According to optB88-vdW//rev-vdW-DF2, the reaction Rh(CH2CHCHCH2)(Cp)* → Rh(Cp)* + CH2CHCHCH2* on Rh(111) precovered with 1.9 (Cp) per nm² (lateral cell area: 1.57 nm²) (remark: the same calculation in rev-vdW-DF2 missed its lab check on clean surfaces' barriers; the barrier may be too high, as the path starts above the reactants' lowest state; DFT didn't follow the whole path; the clean surface's value is doubtful; it binds differently on the clean surface) has a ΔΔE_TS (covered − clean, each vs. gas phase) of 1.92 eV.
At the r²SCAN+rVV10//rev-vdW-DF2 level, the reaction HCOOH* → HCO* + OH* on Ru(0001) precovered with 0.6 cymene per nm² (1.59 nm² cell, cymene: p-cymene) (remark: the same calculation in rev-vdW-DF2 missed its lab check on clean surfaces' barriers; the clean surface's cell may differ in width) shows a ΔΔE_TS (covered − clean, each vs. gas phase) of 0.07 eV.
At the optB88-vdW//rev-vdW-DF2 level, MoOF₄* → MoOF₃* + F* on Mo(110) precovered with 7.1 CH₃/nm² (lateral cell area: 1.12 nm²) (remark: the same calculation in rev-vdW-DF2 missed its lab check on clean surfaces' barriers; the barrier may be too high, as the path starts above the reactants' lowest state; the layer rearranges into a higher form than its reference, and a lower one may exist) shows a ΔΔE_TS (covered − clean, each vs. gas phase) of 2.03 eV.
According to RPBE//rev-vdW-DF2, the reaction Co(Me-amd)2* → Co(CH3NC(CH2)NCH3)(Me-amd)* + H* on Si-terminated CoSi2(111) precovered with 6.1 I per nm² (1.49 nm² cell, Me-amd: N,N'-dimethylacetamidinate) (remark: the surface itself rearranges; the search may have missed a lower arrangement of the layer; it binds differently on the clean surface) has a ΔΔE_TS (covered − clean, each vs. gas phase) of 3.40 eV.